DFT results

FeSi-type RuSi, (001) surface plane, slab thickness = 4.7 Å by r2SCAN → surface energy 2.15 J/m2
monoclinic HfS4Ti (Pc), (010) surface plane, slab thickness = 6.0 Å by PET-OMat-S (machine-learned potential) → surface energy 0.22 J/m2
tetragonal Te8WZr (P422), (100) surface plane, slab thickness = 6.6 Å by PBE → surface energy 0.13 J/m2
hexagonal CuGeN4Sc2 (P-6m2), (11-20) surface plane, slab thickness = 8.5 Å by PBE (remark: doubtful: it includes the strain energy of another functional's geometry) → surface energy 0.66 J/m2